Calculated properties

a learned potential, on slabs that it relaxed and DFT didn't predicts that Co2ScSi2 (I4/mmm) has a weighted surface energy ⟨γ⟩ from the Wulff construction (slabs optimised with an ML potential, not with DFT) of 2.34 J/m², a fractional contribution of the dominant facet family to the Wulff surface area, using MLFF-relaxed rather than DFT-relaxed slabs of 33 %, a Wulff shape flatness (MLIP-relaxed slabs, no DFT relaxation) of 1.268, a Wulff shape elongation (MLIP-relaxed slabs, no DFT relaxation) of 1 and an equilibrium morphology sphericity (slabs optimised by ML potential, not by DFT) of 0.95.